At the DFT-PBE level, Ge<sub>2</sub>Ni<sub>3</sub>Pt<sub>5</sub>Si<sub>6</sub> (space group Pm, #6) (+2.25% strain along the [100] axis, no transverse cell relaxation) shows a mean distance to the nearest neighbour of 2.394 Å, a shortest distance from Ge to its first shell of neighbours of 2.464 Å and a longest distance from Ge to its first shell of neighbours of 2.892 Å.